Relaxed structures from a DFT study of H2O adsorbed on Mo(110) precovered with 3.6 PF3 per nm²

They can include metastable forms and reference structures, such as a clean host or a free molecule. Learned potentials proposed many of the starting structures, and made any amorphous part.

A slab (F12H2Mo64OP4), relaxed in rev-vdW-DF2 with the first 32 atoms held:
83
Lattice="10.9074 0 0 -3.6358 10.2836 0 0 0 22.5" pbc="T T F"
Mo 0 0 6
Mo 2.727 0 6
Mo 5.454 0 6
Mo 8.181 0 6
Mo -0.909 2.571 6
Mo 1.818 2.571 6
Mo 4.545 2.571 6
Mo 7.272 2.571 6
Mo -1.818 5.142 6
Mo 0.909 5.142 6
Mo 3.636 5.142 6
Mo 6.363 5.142 6
Mo -2.727 7.713 6
Mo 0 7.713 6
Mo 2.727 7.713 6
Mo 5.454 7.713 6
Mo 0.909 1.285 8.226
Mo 3.636 1.285 8.226
Mo 6.363 1.285 8.226
Mo 9.089 1.285 8.226
Mo 0 3.856 8.226
Mo 2.727 3.856 8.226
Mo 5.454 3.856 8.226
Mo 8.181 3.856 8.226
Mo -0.909 6.427 8.226
Mo 1.818 6.427 8.226
Mo 4.545 6.427 8.226
Mo 7.272 6.427 8.226
Mo -1.818 8.998 8.226
Mo 0.909 8.998 8.226
Mo 3.636 8.998 8.226
Mo 6.363 8.998 8.226
Mo 2.726 0.02 10.431
Mo 7.271 2.561 10.447
Mo -1.801 5.158 10.44
Mo 3.643 5.159 10.44
Mo 2.719 7.697 10.442
Mo 0.002 0.001 10.487
Mo 5.457 0.002 10.479
Mo 8.187 0.02 10.453
Mo 1.817 2.55 10.462
Mo 4.545 2.571 10.483
Mo 9.997 2.571 10.487
Mo 0.914 5.135 10.482
Mo 6.367 5.138 10.47
Mo -0.008 7.71 10.473
Mo 5.454 7.725 10.472
Mo 8.168 7.699 10.452
Mo 0.884 8.965 12.549
Mo 6.349 1.256 12.627
Mo 9.056 1.251 12.634
Mo -0.008 3.846 12.608
Mo 5.451 3.905 12.587
Mo 8.169 3.855 12.647
Mo -0.927 6.393 12.622
Mo 1.826 6.412 12.633
Mo 4.546 6.41 12.607
Mo 7.244 6.437 12.601
Mo -1.844 8.998 12.642
Mo 6.343 8.976 12.625
Mo 0.936 1.287 12.654
Mo 3.638 1.286 12.654
Mo 2.707 3.812 12.686
Mo 3.595 8.934 12.679
O 5.02 1.159 14.588
P 2.111 3.176 14.837
P 3.032 8.176 14.782
P 8.307 3.225 14.887
P -1.615 8.317 14.856
H 5.182 0.336 15.12
F -0.947 6.845 15.147
F 1.996 6.912 15.066
F 1.254 1.799 15.151
F 8.948 1.757 15.233
H 4.845 1.899 15.216
F 7.01 3.002 15.809
F 1.26 4.068 15.845
F -2.855 8.08 15.824
F 2.22 9.149 15.847
F 4.075 7.689 15.887
F -0.714 9.093 15.917
F 3.252 2.819 15.951
F 9.145 4.01 15.977

A slab (F12H2Mo64OP4), relaxed in rev-vdW-DF2 with the first 32 atoms held:
83
Lattice="10.9074 0 0 -3.6358 10.2836 0 0 0 22.5" pbc="T T F"
Mo 0 0 6
Mo 2.727 0 6
Mo 5.454 0 6
Mo 8.181 0 6
Mo -0.909 2.571 6
Mo 1.818 2.571 6
Mo 4.545 2.571 6
Mo 7.272 2.571 6
Mo -1.818 5.142 6
Mo 0.909 5.142 6
Mo 3.636 5.142 6
Mo 6.363 5.142 6
Mo -2.727 7.713 6
Mo 0 7.713 6
Mo 2.727 7.713 6
Mo 5.454 7.713 6
Mo 0.909 1.285 8.226
Mo 3.636 1.285 8.226
Mo 6.363 1.285 8.226
Mo 9.089 1.285 8.226
Mo 0 3.856 8.226
Mo 2.727 3.856 8.226
Mo 5.454 3.856 8.226
Mo 8.181 3.856 8.226
Mo -0.909 6.427 8.226
Mo 1.818 6.427 8.226
Mo 4.545 6.427 8.226
Mo 7.272 6.427 8.226
Mo -1.818 8.998 8.226
Mo 0.909 8.998 8.226
Mo 3.636 8.998 8.226
Mo 6.363 8.998 8.226
Mo 2.732 0.015 10.437
Mo 7.267 2.556 10.436
Mo 3.649 5.156 10.431
Mo 2.714 7.698 10.431
Mo 0.006 0 10.483
Mo 5.454 0.003 10.49
Mo 8.185 0.021 10.45
Mo 1.813 2.55 10.451
Mo 4.545 2.568 10.49
Mo 9.993 2.571 10.482
Mo 0.912 5.135 10.473
Mo 6.375 5.137 10.474
Mo -1.802 5.154 10.46
Mo -0.013 7.717 10.474
Mo 5.451 7.72 10.473
Mo 8.165 7.7 10.461
Mo 0.945 1.28 12.614
Mo 9.052 1.291 12.612
Mo -0.006 3.845 12.628
Mo 5.454 3.905 12.566
Mo -0.879 6.393 12.622
Mo 1.822 6.431 12.598
Mo 4.541 6.421 12.6
Mo 7.241 6.461 12.619
Mo 0.909 8.95 12.567
Mo 6.369 9.007 12.629
Mo 3.62 1.308 12.655
Mo 6.381 1.262 12.655
Mo 8.203 3.847 12.664
Mo 2.723 3.858 12.666
Mo -1.84 9.007 12.664
Mo 3.636 8.992 12.664
O 5.011 1.283 14.595
P 7.755 4.351 14.896
P -1.378 8.479 14.887
P 2.44 3.86 14.985
P 3.913 8.929 14.983
H 5.167 0.497 15.172
H 4.875 2.07 15.175
F 7.265 5.852 15.288
F -0.89 6.967 15.254
F 1.318 2.987 15.707
F 6.599 3.61 15.733
F -0.211 9.2 15.725
F 5.097 9.704 15.717
F 2.182 5.197 15.808
F 4.073 7.563 15.783
F 3.649 3.345 15.951
F 8.859 4.258 16.03
F -2.47 8.558 16.034
F 2.746 9.516 15.959

A slab (F12H2Mo64OP4), relaxed in rev-vdW-DF2 with the first 32 atoms held:
83
Lattice="10.9074 0 0 -3.6358 10.2836 0 0 0 22.5" pbc="T T F"
Mo 0 0 6
Mo 2.727 0 6
Mo 5.454 0 6
Mo 8.181 0 6
Mo -0.909 2.571 6
Mo 1.818 2.571 6
Mo 4.545 2.571 6
Mo 7.272 2.571 6
Mo -1.818 5.142 6
Mo 0.909 5.142 6
Mo 3.636 5.142 6
Mo 6.363 5.142 6
Mo -2.727 7.713 6
Mo 0 7.713 6
Mo 2.727 7.713 6
Mo 5.454 7.713 6
Mo 0.909 1.285 8.226
Mo 3.636 1.285 8.226
Mo 6.363 1.285 8.226
Mo 9.089 1.285 8.226
Mo 0 3.856 8.226
Mo 2.727 3.856 8.226
Mo 5.454 3.856 8.226
Mo 8.181 3.856 8.226
Mo -0.909 6.427 8.226
Mo 1.818 6.427 8.226
Mo 4.545 6.427 8.226
Mo 7.272 6.427 8.226
Mo -1.818 8.998 8.226
Mo 0.909 8.998 8.226
Mo 3.636 8.998 8.226
Mo 6.363 8.998 8.226
Mo 5.468 0.015 10.444
Mo 1.81 2.555 10.431
Mo -2.716 7.73 10.441
Mo -0.005 7.693 10.444
Mo 4.536 10.266 10.447
Mo 2.72 0.01 10.494
Mo 10.897 0.003 10.479
Mo -0.884 2.578 10.451
Mo 4.531 2.579 10.477
Mo 7.279 2.576 10.469
Mo 0.917 5.144 10.474
Mo 6.351 5.126 10.457
Mo 9.085 5.141 10.475
Mo 3.639 5.167 10.461
Mo 2.722 7.713 10.48
Mo 5.456 7.708 10.48
Mo 3.643 1.31 12.608
Mo 6.346 1.298 12.594
Mo -0.006 3.84 12.596
Mo 5.488 3.837 12.601
Mo 8.187 3.85 12.628
Mo -0.889 6.41 12.603
Mo 1.785 6.426 12.648
Mo 4.528 6.439 12.618
Mo 7.304 6.42 12.646
Mo -1.832 8.972 12.588
Mo 0.924 8.989 12.644
Mo 3.632 9.003 12.643
Mo 6.36 8.993 12.594
Mo 9.056 1.234 12.66
Mo 0.894 1.296 12.71
Mo 2.731 3.89 12.654
P 8.3 0.587 14.744
O 0.958 1.059 14.894
P 6.678 6.701 14.871
P 0.375 9.334 14.892
P 3.024 4.141 14.954
F 4.058 9.366 15.079
F 5.083 6.683 15.21
H 0.134 0.791 15.358
H 1.397 1.769 15.415
F 3.91 0.545 15.486
F -1.049 8.848 15.459
F 7.166 1.329 15.608
F 4.445 3.949 15.659
F 2.628 5.477 15.727
F 6.978 8.03 15.703
F 9.348 0.517 16.008
F 2.241 3.168 16.008
F 7.081 5.684 16.019
F 1.235 8.743 16.083

A slab (F12H2Mo64OP4), relaxed in rev-vdW-DF2 with the first 32 atoms held:
83
Lattice="10.9074 0 0 -3.6358 10.2836 0 0 0 22.5" pbc="T T F"
Mo 0 0 6
Mo 2.727 0 6
Mo 5.454 0 6
Mo 8.181 0 6
Mo -0.909 2.571 6
Mo 1.818 2.571 6
Mo 4.545 2.571 6
Mo 7.272 2.571 6
Mo -1.818 5.142 6
Mo 0.909 5.142 6
Mo 3.636 5.142 6
Mo 6.363 5.142 6
Mo -2.727 7.713 6
Mo 0 7.713 6
Mo 2.727 7.713 6
Mo 5.454 7.713 6
Mo 0.909 1.285 8.226
Mo 3.636 1.285 8.226
Mo 6.363 1.285 8.226
Mo 9.089 1.285 8.226
Mo 0 3.856 8.226
Mo 2.727 3.856 8.226
Mo 5.454 3.856 8.226
Mo 8.181 3.856 8.226
Mo -0.909 6.427 8.226
Mo 1.818 6.427 8.226
Mo 4.545 6.427 8.226
Mo 7.272 6.427 8.226
Mo -1.818 8.998 8.226
Mo 0.909 8.998 8.226
Mo 3.636 8.998 8.226
Mo 6.363 8.998 8.226
Mo 2.748 0.01 10.45
Mo 9.987 2.549 10.44
Mo 7.275 2.596 10.44
Mo 0.918 5.149 10.448
Mo 5.46 7.735 10.436
Mo 8.175 7.692 10.436
Mo 1.815 10.272 10.448
Mo 8.173 0.005 10.469
Mo 1.814 2.576 10.484
Mo 4.548 2.57 10.491
Mo -1.811 5.136 10.47
Mo 3.616 5.128 10.465
Mo 6.352 5.145 10.478
Mo 0.004 7.713 10.482
Mo 2.726 7.712 10.495
Mo -3.622 10.28 10.476
Mo 0.908 1.278 12.613
Mo 3.636 1.256 12.607
Mo 9.108 1.309 12.594
Mo 5.483 3.838 12.649
Mo 2.713 3.879 12.622
Mo 8.154 3.853 12.608
Mo -0.948 6.394 12.585
Mo 7.284 6.431 12.6
Mo 3.697 9.011 12.608
Mo 6.359 9.014 12.591
Mo 6.348 1.28 12.659
Mo -0.021 3.863 12.658
Mo 4.549 6.43 12.651
Mo 1.827 6.45 12.652
Mo -1.817 8.992 12.666
Mo 0.873 8.993 12.653
O 1.369 7.725 14.608
P 6.632 0.682 14.88
P 0.647 3.836 14.891
P 4.94 5.968 14.903
P -1.866 9.23 14.986
F 2.244 3.693 15.229
H 0.591 7.598 15.204
H 2.149 7.97 15.157
F 3.501 9.402 15.231
F 5.14 4.442 15.397
F 2.328 0.245 15.721
F 6.2 6.547 15.69
F -3.201 9.102 15.839
F 5.442 0.607 15.938
F 7.694 1.353 15.853
F 0.183 2.734 15.935
F 0.439 5.092 15.864
F -1.024 8.178 15.921
F 3.861 6.348 16.027

A slab (F12H2Mo64OP4), relaxed in rev-vdW-DF2 with the first 32 atoms held:
83
Lattice="10.9074 0 0 -3.6358 10.2836 0 0 0 22.5" pbc="T T F"
Mo 0 0 6
Mo 2.727 0 6
Mo 5.454 0 6
Mo 8.181 0 6
Mo -0.909 2.571 6
Mo 1.818 2.571 6
Mo 4.545 2.571 6
Mo 7.272 2.571 6
Mo -1.818 5.142 6
Mo 0.909 5.142 6
Mo 3.636 5.142 6
Mo 6.363 5.142 6
Mo -2.727 7.713 6
Mo 0 7.713 6
Mo 2.727 7.713 6
Mo 5.454 7.713 6
Mo 0.909 1.285 8.226
Mo 3.636 1.285 8.226
Mo 6.363 1.285 8.226
Mo 9.089 1.285 8.226
Mo 0 3.856 8.226
Mo 2.727 3.856 8.226
Mo 5.454 3.856 8.226
Mo 8.181 3.856 8.226
Mo -0.909 6.427 8.226
Mo 1.818 6.427 8.226
Mo 4.545 6.427 8.226
Mo 7.272 6.427 8.226
Mo -1.818 8.998 8.226
Mo 0.909 8.998 8.226
Mo 3.636 8.998 8.226
Mo 6.363 8.998 8.226
Mo 2.732 0.015 10.438
Mo 7.267 2.556 10.436
Mo 3.649 5.156 10.43
Mo 2.713 7.698 10.43
Mo 0.006 0 10.484
Mo 5.454 0.003 10.49
Mo 8.185 0.021 10.45
Mo 1.813 2.55 10.451
Mo 4.545 2.568 10.491
Mo 9.993 2.571 10.481
Mo 0.912 5.135 10.472
Mo 6.375 5.137 10.475
Mo -1.803 5.154 10.46
Mo -0.013 7.717 10.473
Mo 5.451 7.72 10.473
Mo 8.165 7.7 10.461
Mo 0.944 1.28 12.615
Mo 9.051 1.291 12.611
Mo -0.006 3.845 12.628
Mo 5.454 3.904 12.566
Mo -0.879 6.393 12.621
Mo 1.822 6.43 12.597
Mo 4.54 6.42 12.599
Mo 7.24 6.462 12.622
Mo 0.91 8.95 12.566
Mo 6.369 9.008 12.63
Mo 3.62 1.308 12.655
Mo 6.381 1.262 12.654
Mo 8.204 3.848 12.664
Mo 2.72 3.857 12.668
Mo -1.839 9.008 12.665
Mo 3.633 8.989 12.664
O 5.011 1.281 14.595
P 7.753 4.369 14.891
P -1.36 8.479 14.883
P 2.428 3.822 14.985
P 3.91 8.896 14.982
H 5.162 0.494 15.171
H 4.863 2.066 15.177
F -0.881 6.962 15.246
F 7.264 5.877 15.267
F 1.327 2.911 15.694
F 6.593 3.64 15.731
F -0.176 9.188 15.71
F 5.136 9.604 15.716
F 2.135 5.14 15.825
F 4.006 7.516 15.769
F 3.647 3.325 15.948
F 8.851 4.285 16.031
F -2.437 8.568 16.042
F 2.78 9.532 15.968
